Simulation summary

Within rev-vdW-DF2, H abstraction from H2O* forming OH* and H* on Rh(111) functionalized with 1.9 acac per nm² (1.57 nm² cell, acac: acetylacetonate) (remark: this method missed its lab check on clean surfaces' barriers; the clean surface's cell may differ in width) is found to have a coverage-induced shift of the transition-state energy from its clean-surface value, both relative to the gas phase of -0.20 eV. Within rev-vdW-DF2, cleavage of TaF5* into TaF4* + F* on a TaSi2(10-12) slab terminated by Si and pre-covered by 6.5 CH3 per nm² (slab cell with a surface area of 1.53 nm²) (remark: this method missed its lab check on clean surfaces' barriers; the surface itself rearranges; the layer rearranges into a higher form than its reference, and a lower one may exist; getting through the layer probably has a higher barrier; it binds differently on the clean surface) is found to have a coverage-induced shift of the transition-state energy from its clean-surface value, both relative to the gas phase of 0.55 eV. Within rev-vdW-DF2, the reaction Me-amd* → CH3NC(CH3)NCH2* + H* on Ru(10-15) precovered with 23.6 B per nm² (1.35 nm² cell, Me-amd: N,N'-dimethylacetamidinate) (remark: this method missed its lab check on clean surfaces' barriers; the barrier may be far too high, as the path may not begin at the reactant's lowest pose; the surface itself rearranges; the search may have missed a lower arrangement of the layer; the barrier may be too low, as DFT didn't follow the whole path) is found to have a coverage-induced shift of the transition-state energy from its clean-surface value, both relative to the gas phase of -0.21 eV. the reaction ScCp2Cl* → ScCpCl* + (Cp)* on Al/Sc-terminated Al3Sc(111) precovered with 6.9 CH3 per nm² (slab cell with a surface area of 2.03 nm²) was studied in r2SCAN+rVV10//rev-vdW-DF2 (remark: the same calculation in rev-vdW-DF2 missed its lab check on clean surfaces' barriers; the barrier may be far too high, as the path may not begin at the reactant's lowest pose; DFT didn't follow the whole path; it binds differently on the clean surface; the clean surface's value is doubtful), where its coverage-induced shift of the transition-state energy from its clean-surface value, both relative to the gas phase equals 2.14 eV. the reaction Mo(C6H6)2* + O* → Mo(cyclo[CCHCHCHCHCH])(C6H6)* + OH* on Mo(321) precovered with 10.8 O per nm² (1.67 nm² cell) was studied in rev-vdW-DF2 (remark: this method missed its lab check on clean surfaces' barriers; the barrier may be too high, as the path starts above the reactants' lowest state; it binds differently on the clean surface; the clean surface's cell may differ in width), where its coverage-induced shift of the transition-state energy from its clean-surface value, both relative to the gas phase equals 5.36 eV. Within rev-vdW-DF2, the reaction CH3CH(CH3)OH* → CH3CH(CH3)O* + H* on Ir(111) precovered with 1.9 (EtCp) per nm² (1.61 nm² cell) (remark: this method missed its lab check on clean surfaces' barriers; it binds differently on the clean surface; the clean surface's cell may differ in width) is found to have a coverage-induced shift of the transition-state energy from its clean-surface value, both relative to the gas phase of -0.02 eV. the elementary step H2* → 2 H* on the Si-terminated (111) surface of CoSi2 bearing 9.9 preadsorbed Cl per nm² (slab cell with a surface area of 1.12 nm²) was studied in r2SCAN+rVV10//rev-vdW-DF2 (remark: the same calculation in rev-vdW-DF2 missed its lab check on clean surfaces' barriers; the layer has a lower arrangement that the search missed; the barrier may be too high, as the path starts above the reactants' lowest state; the surface itself rearranges; counts from the reactant's rearranged layer; the top may be too high, as its layer is in a higher form than the reactant's; may include a further rebuilding of the surface; DFT didn't follow the whole path; the clean surface's value is doubtful), where its coverage-induced shift of the transition-state energy from its clean-surface value, both relative to the gas phase equals 1.22 eV. Within optB88-vdW//rev-vdW-DF2, Si2H6* → 2 SiH3* on Si-terminated NbSi2(10-12) with 13.7 nm⁻² of preadsorbed Si (slab cell with a surface area of 1.53 nm²) (remark: the same calculation in rev-vdW-DF2 missed its lab check on clean surfaces' barriers; the layer has a lower arrangement that the search missed; it binds differently on the clean surface; the clean surface's value is doubtful) is found to have a coverage-induced shift of the transition-state energy from its clean-surface value, both relative to the gas phase of 1.04 eV.